| compound | space group | theory | electron effective mass m* [mₑ] |
|---|---|---|---|
| CaInAlTe4 | P4/nbm | r²SCAN | 0.22 |
| CsNaCdSnS4 | I-4 | LDA | 0.26 |